{"compound": "WMoAl10", "space_group": "P312", "method": "GGA-PBEsol", "mean atomic volume [Å³/atom]": 15}
{"compound": "bismuth dioxide (BiO2)", "space_group": "Fm-3m", "method": "GGA-PBEsol", "elastic modulus C44 [GPa]": 35.60, "Poisson's ratio (Hill)": 0.352, "longitudinal sound velocity vl (polycrystalline) [km/s]": 4.716, "polycrystalline transverse sound velocity [km/s]": 2.252, "θD from elastic constants [K]": 317.3}
{"compound": "TiHfSe4", "space_group": "Cmmm", "system": "+3% uniaxial strain along [100]", "method": "LDA", "N(E) within ~0.2 eV of EF [states/eV per atom]": 0.155, "E(ε) − E(0) [meV atom⁻¹]": 9.879, "σ (uniaxial, tension positive) [GPa]": 4.492}
{"compound": "PbZnTa2", "space_group": "Pmmm", "method": "GGA-PBE", "softest optical mode frequency at q = 0 (negative if unstable) [cm-1]": -55.18}
{"compound": "AlInSc2O6", "space_group": "R3", "method": "r²SCAN", "E_form [eV atom⁻¹]": -3.2}
{"compound": "AlLa3Ge", "space_group": "Pm-3m", "method": "GGA-PBE", "bulk elastic modulus [GPa]": 39}
{"compound": "NiCuAl2", "space_group": "Imm2", "method": "PET-OMat-S (machine-learned potential)", "mean atomic volume [Å³/atom]": 13}
{"compound": "Ga2B2AsPSb2", "space_group": "Pm", "method": "PBE0", "calculated E_gap [eV]": 1.0}
{"compound": "Mo5W", "space_group": "P4/mmm", "system": "-0.8% uniaxial strain along [001]", "method": "MACE-MPA-0 (machine-learned potential)", "E(ε) − E(0) [meV atom⁻¹]": 1.345, "σ (uniaxial, tension positive) [GPa]": -3.407}
{"compound": "WC-type tungsten mononitride", "method": "GGA-PBEsol", "N(E) within ~0.2 eV of EF [states/eV per atom]": 0.485, "mean Fermi velocity ⟨vF⟩ [10⁵ m/s]": 7.358, "arithmetic mean of the Voigt and Reuss shear moduli [GPa]": 185.5, "Hill-averaged Young's modulus [GPa]": 483.5, "elastic modulus C11 [GPa]": 697.8, "elastic modulus C12 [GPa]": 205.9, "measured": "WN (phase not stated): Young's modulus = 390 GPa (single crystal)"}
{"compound": "SnReSe4", "space_group": "P2/m", "method": "LDA", "N(E) within ~0.2 eV of EF [states/eV per atom]": 0.828, "largest atomic spin magnetic moment [μB]": 0.000}
{"compound": "B2 TiRu", "method": "r²SCAN", "bulk elastic modulus [GPa]": 235}